Simulation summary

formula, space group, case, theory, result
Zn₆AuPd₂, "P6̄2m, hexagonal", "(101̄0) surface plane, film 19.1 angstroms in thickness", r2SCAN meta-GGA, surface energy γ 1.24 J/m^2
Ga₂FeZr₆, "P6̄2m, hexagonal", -, r2SCAN meta-GGA, a 7.821 Å; c-axis length 3.358 Å; density ρ 6.933 g/cm³; average nearest-neighbour interatomic distance 2.757 Å; average distance from Ga to its 11 nearest neighbors 3.018 Å
Zr₅HfN₅, "C2/m, monoclinic", -, HSE06 hybrid DFT, calculated band gap E_g 0.00 eV
Ti2TaGe6, C222, -, r2SCAN meta-GGA, B_0 139 GPa
Ga₂CuSc₂, "P4/mbm, tetragonal", "(100) surface plane, film 6.4 angstroms in thickness", DFT (PBEsol), surface energy γ 1.65 J/m^2
BiCuSF₂, "Cmcm, orthorhombic", "(110) surface plane, film 7.3 angstroms in thickness", r2SCAN+SOC, electron affinity 3.60 eV
NbTa₃C, "C2/m, monoclinic", "(110) surface plane, film 6.3 angstroms in thickness", DFT (PBEsol), workfunction 3.71 eV
Zn₄Pt₂Ba, -, "thin (100)-oriented layer, roughly 8 angstroms thick, using the ordered phase's crystallographic axes", r2SCAN meta-GGA, DOS near E_F (about ±0.2 eV) 0.336 states/eV per atom
W4Mo3CrC8, Amm2, -, MN15-L, DOS near E_F (about ±0.4 eV) 0.200 states/eV per atom
Zr5MoRh4, P4/mmm, -, PET-OMAD-S (machine-learned potential), mean atomic volume 17.4 Å^3/atom
Ru₂Ba₂AsP, "Imma, orthorhombic", -, r2SCAN meta-GGA, v_t (polycrystal) 1.837 km s⁻¹; Θ_D (elastic) 199.6 K
Ge₆Si₃C, "I4̄m2, tetragonal", "point defect B(C), 1 in every 5 substituted", DFT (PBEsol), DOS near E_F (about ±0.4 eV) 0.107 states/eV per atom
PbHgEu, "P6₃mc, hexagonal", "(101̄0) surface plane, film 4.3 angstroms in thickness", HSEsol, net magnetization 2.43 μ_B/atom
Sn₄Pd₇NiHf₄, "P4̄3m, cubic", -, DFT (PBEsol), ΔE_f -0.70 eV per atom
WNb₄Ge₃, "I4/mcm, tetragonal", "(101) surface plane, film 11.4 angstroms in thickness", HSE06 hybrid DFT, workfunction 4.07 eV
MnScSi, -, "thin (100)-oriented layer, slab thickness of about 8 Å, indexed in the ordered cell, Mn atoms nearest the surface replaced with Cr", SOGGA, workfunction 3.81 eV